DFT results

Crystal; Symmetry; Case; Theory; Remark; Result
B2NP; Pmn21; (100) surface, 12.9 Å film; DFT (r2SCAN); -; ionization energy 5.18 eV
cubic palladium diselenide; -; Cr_Pd, substitution level 1/8; DFT (r2SCAN); -; "lattice constant a 6.229 Å; mean distance from the doped site to its 6 nearest neighbours 2.570 Å; change in volume per atom -0.363 %"
Pb2AlTaO6; R-3; neutral O vacancy, 40-atom cell; DSH; -; theoretical gap between filled and empty levels 1.948 eV
Ti₃Nb; Amm2, No. 38; -; DFT (PBEsol); -; formation energy 0.04 eV/atom
Pd2Au3Sn2; C2/m; -; DFT (PBEsol); -; density of states within about 0.2 eV of the Fermi level 0.281 states/eV per atom
Sn₅S₆Se₄; -; Cl_S (site 2 of 3) in a sheet, substitution level 1/12; DFT (PBEsol); doubtful; work function 5.11 eV
SbSe₂; P-3m1, No. 164; nanosheet, 1-layer slab; r2SCAN+rVV10; -; density of states within about 0.2 eV of the Fermi level 0.648 states/eV per atom
Hf₂ZrS₄Se₂; -; nanosheet; DFT (PBEsol); -; "theoretical widest gap near the Fermi level 0.687 eV; theoretical gap between filled and empty levels 0.687 eV"
Zr2PtGe; P21/m; (010) surface, 5.9 Å film; hybrid DFT (HSE06); -; theoretical band gap 0.00 eV
TaNb₃N₄O₄; C2, No. 5; -; PBE0; doubtful: it includes the strain energy of another functional's geometry; energy of mixing from TaNO and NbNO in the I41md structure -0.019 meV/atom
ZrSeTe; -; nanosheet; DFT (PBEsol); -; theoretical gap between filled and empty levels 0.000 eV
IrCoGe4; P4/mmm; (101) surface, 6.6 Å film; DFT (r2SCAN); -; work function 4.80 eV
MgZr₆Sn; P-6m2, No. 187; Pb_Sn, substitution level 1/6; DFT (PBEsol); -; density of states within about 0.4 eV of the Fermi level 0.913 states/eV per atom
Mg₃GaAlN₄; Cc, No. 9; neutral Ga_Al, pure-element reservoirs, 36-atom supercell; PET-OMat-S (machine-learned potential); -; formation energy 1.98 eV
HfTiSnS₆; Cm, No. 8; -; DFT-LDA; -; mean electron effective mass 0.71 m_e
potassium cuprate(III) (KCuO₂); Cmcm, No. 63; (100) surface, slab thickness = 8.9 Å; DFT (r2SCAN); -; ionization energy 3.75 eV
rock-salt magnesium sulfide; Fm-3m, No. 225; -; DFT (r2SCAN); -; theoretical band gap 3.52 eV
ZrPd2Si2; Cmc21; neutral Pd-on-Si antisite (5-fold site), 30-atom cell, from the pure elements; hybrid DFT (HSE06); doubtful: it includes the strain energy of another functional's geometry; formation energy 1.58 eV
CsYCdBr₆; P312, No. 149; neutral Csᵢ, 27-atom supercell; DSH; -; "theoretical widest gap near the Fermi level 3.732 eV; theoretical gap between filled and empty levels 2.405 eV; net spin moment of the cell 1 μB; largest spin moment on one atom 0.377 μB"
In₃Ga₂P₄Sb; P1, No. 1; neutral Ga_Sb, 40-atom supercell; mBEEF; doubtful; theoretical gap between filled and empty levels 0.135 eV
CaBiS2Br; C2/m; (110) surface, 7.7 Å film; HSE12s; -; electron affinity 3.71 eV
Ga3AlSiO8; Cm; Cl substituting for O (site 2 of 8), 1 in 16; DFT (PBEsol); -; substitution energy 5.39 eV
LaRu₂B₂; Fddd, No. 70; -; DFT (r2SCAN); -; volume 15.1 Å³/atom
MoSi2-type Ti₂Pd; I4/mmm, No. 139; (101) surface, slab thickness = 5.9 Å; MACE-MPA-0 (machine-learned potential); -; surface energy 1.95 J/m2